Simulation summary

According to r2SCAN+rVV10, MnBrCl (space group Pmm2, No. 25) has an energy of the lowest non-ferromagnetic order relative to the ferromagnetic state of -78 meV per magnetic atom.
At the r²SCAN level, Cr3AlB4 (space group Pmmm, No. 47) (remark: the magnetic order is undecided) shows an energy of the lowest non-ferromagnetic order relative to the ferromagnetic state of -1 meV per magnetic atom.